DFT results

Compound	Space group	System	Functional	Remark	Result
potassium palladium telluride (K2PdTe2)	Immm	(100) facet, 6.0 Å thin film	r2SCAN meta-GGA	-	⟨dNN⟩ 2.918 Å; distance between the top and bottom atomic planes of the slab 4.205 Å; separation of the closest pair of atoms 2.556 Å
intermetallic RuIr3	C2/m	-	r²SCAN+D3(BJ)-ATM+SOC	-	average DOS within approximately ±0.4 eV of the Fermi level 0.880 states/eV per atom
Al5NAs4	Cm	neutral As-on-Al antisite (site 2 of 5), 50-atom cell	PBE0-1/3	doubtful	theoretical largest Eg near the Fermi energy 1.508 eV; theoretical E_gap (HOMO-LUMO) 1.508 eV
intermetallic AgAl	-	(100) thin film, ~9 Å thick ({110} of the parent cubic lattice), outermost Al replaced by Ga	DFT-LDA	doubtful	average DOS within approximately ±0.2 eV of the Fermi level 0.367 states/eV per atom
intermetallic Hf6MoAl	C2/m	neutral aluminum on the hafnium site (12-fold site), pure-element reservoirs, 32-atom supercell	HSE06 hybrid DFT	doubtful: it includes the strain energy of another functional's geometry	energy of formation -0.55 eV
CaCu2GeSe4	I-42m	(100) surface, 15.2 Å film	HSE12s	-	theoretical band gap 1.95 eV
ordered Zn0.5Cd0.5SiAs2	C2	-	r2SCAN meta-GGA	-	reciprocal of the direction-averaged inverse hole effective mass 0.203 mₑ; enthalpy of mixing ΔH_mix from the I-42d end members ZnSiAs2 and CdSiAs2 11.80 meV/atom
intermetallic MgLa3In12	P4/mmm	hafnium atom occupying a lanthanum lattice site (site 1 of 2), 1 out of 6	DFT (PBEsol)	-	average DOS within approximately ±0.4 eV of the Fermi level 0.480 states/eV per atom
sodium copper zirconium telluride (NaCuZrTe3)	Pnma	(001) facet, 5.4 Å thin film	HSE06 hybrid DFT	-	surface energy per unit area 0.22 J/m²
MgCdZnTe3	Imm2	-	PET-OMat-S (machine-learned potential)	-	K0 37 GPa
intermetallic Pt2Pd4In	C2/m	(001) facet, 12.5 Å thin film	HSE06 hybrid DFT	-	average DOS within approximately ±0.2 eV of the Fermi level 0.573 states/eV per atom
ordered Hg0.5Zn0.5S0.5Se0.5	P222_1	(110) facet, 12.2 Å thin film	WC	doubtful: it includes the strain energy of another functional's geometry	surface energy per unit area 0.26 J/m²
cadmium oxide (CdO)	P6_3/mmc	(0001) facet, 4.7 Å thin film	TASK	-	ionization potential (IP) 5.02 eV
ScGeSb3Te7	P3m1	bismuth atom occupying a tellurium lattice site (site 6 of 7), 1 out of 28	HSE06 hybrid DFT	doubtful: it includes the strain energy of another functional's geometry	energy of substitution 1.24 eV
ordered W0.8Mo0.2	I4/m	-	DFT (PBEsol)	-	V/N 15.6 Å^3/atom
BiSnCsI5Br	Cc	-	DFT (PBEsol)	-	reciprocal of the direction-averaged inverse hole effective mass 1.676 mₑ
Cr3C2	Cmcm	Cu substituting for Cr (site 1 of 2), 1 in 18	BEEF-vdW	-	average DOS within approximately ±0.4 eV of the Fermi level 0.770 states/eV per atom
intermetallic NiLi6	C2/m	-	PBEsol+DMFT	-	largest long-lived d-shell local moment in the paramagnetic state 0.078 μB; maximum equal-time d-shell moment 0.871 μB; quasi-particle mass in units of the bare band mass 1.135
Al2Ga2N3As	P1	germanium atom occupying an arsenic lattice site (next to 1 Al and 3 Ga), 1 out of 4	HSE12	-	average DOS within approximately ±0.4 eV of the Fermi level 0.032 states/eV per atom
manganese mercury selenide (MnHg3Se4)	P-43m	gold atom occupying a manganese lattice site, 1 out of 4	PBEsol+DMFT	-	largest long-lived d-shell local moment in the paramagnetic state 4.488 μB; maximum equal-time d-shell moment 4.533 μB
cubic Laves phase LaAl2	Fd-3m	Sn substituting for Al, 1 in 32	r²SCAN-L	doubtful: it includes the strain energy of another functional's geometry	energy of substitution -0.02 eV
HgCdGeSe4	I-4	-	WC	-	V/N 25.4 Å^3/atom
Ti2Ru3RhAl2	Pmm2	neutral Rh vacancy, 32-atom cell	HSE06 hybrid DFT	-	average DOS within approximately ±0.4 eV of the Fermi level 0.239 states/eV per atom
copper selenide (Cu8Se)	I4/mmm	(100) facet, 7.8 Å thin film	DFT-LDA	doubtful: it includes the strain energy of another functional's geometry	surface energy per unit area 1.88 J/m²